{"formula": "a-SiO2/1L-MoS2 heterostructure", "case": "S atom (bonded to 3 Mo at 2.37 to 2.38 Å; 2.8 Å from the defect's centre; 1.5 Å into the monolayer MoS2 from the interface) at an S vacancy with added 2 F (charge -1; spin moment 1 μB; 0.7 Å into the monolayer MoS2 from the interface) in a stack", "xc": "PBEsol ΔSCF on HSE06+D3(BJ) geometries", "remark": "atoms' shifts narrowly missed their lab check; one small model of the interface; includes a wider rearrangement of the stack; atoms move off their sites", "contribution of initial-state effects to the sulfur 2p XPS shift compared with the same atom without the defect [eV]": -0.30, "final-state relaxation contribution to the S 2p BE shift vs. the same atom with no defect [eV]": 0.00}